When the monoclinic Ta5Mo (100) surface (C2/m, No. 12) (4.9 Å slab) is calculated with hybrid DFT (HSE06), the computed band gap is 0.00 eV.

We ran HISS on monoclinic Y2Hf2N3 (C2/m, No. 12) and found that its computed band gap is 0.00 eV.

We ran hybrid DFT (HSE06) on an ultrathin sheet of rhombohedral GeBi2S4 (R-3m, No. 166) (1L nanosheet) and found that its computed band gap is 1.44 eV.

When the tetragonal Rb2MgCl2Br2 (001) surface (I4/mmm, No. 139) (8.4 Å slab) is calculated with HSEsol, the computed band gap is 5.60 eV.

When the monoclinic CrIrNi (010) surface (P2_1/m, No. 11) (8.3 Å slab) is calculated with hybrid DFT (HSE06), the computed band gap is 0.00 eV.

In experiments on bulk Cu2SiS3 (phase not stated), the band gap is 2.56 eV. We ran hybrid DFT (HSE06) on the orthorhombic Cu2SiS3 (110) surface (Cmc2_1, No. 36) (16.3 Å slab) and found that its computed band gap is 2.51 eV.

We ran PBEsol+DMFT on the monoclinic TiNbSi4 (110) surface (C2/m, No. 12) (10.2 Å slab) and found that its computed band gap is 0.00 eV.

When the tetragonal Ga5As4Sb (100) surface (I-4m2, No. 119) (4.1 Å slab) is calculated with HISS, the computed band gap is 1.91 eV.

We ran hybrid DFT (HSE06) on the (100) surface of GaAlSb2 (Pmn21) (13.0 Å film) and found that its computed band gap is 1.37 eV.

We ran DFT (r2SCAN) on the monoclinic Na2HOBr (010) surface (P2_1/m, No. 11) (3.7 Å slab) (remark: doubtful: this method may have relaxed the cell to another structure than the given one) and found that its computed band gap is 4.26 eV.

We ran optB88-vdW on monoclinic Ta3NbC (C2/m, No. 12) and found that its computed band gap is 0.00 eV.

We ran hybrid DFT (HSE06) on the tetragonal MnPd4 (001) surface (I4/m, No. 87) (5.9 Å slab) (remark: not the ground state) and found that its computed band gap is 0.00 eV.

We ran hybrid DFT (HSE06) on the rhombohedral Y2NO (11-20) surface (R-3m, No. 166) (10.2 Å slab) and found that its computed band gap is 0.00 eV.

When a (100) film of Nb3W4Mo4 (about 14 Å thick (on the ordered crystal's own axes), with Al for the outermost W) is calculated with HISS, the computed band gap is 0.00 eV.

When the (010) surface of CdZnSeTe (Cc) (8.6 Å film) is calculated with hybrid DFT (HSE06), the computed band gap is 2.41 eV.

We ran hybrid DFT (HSE06) on the tetragonal Mn2FeAl3 (110) surface (P4/mmm, No. 123) (6.0 Å slab) and found that its computed band gap is 0.00 eV.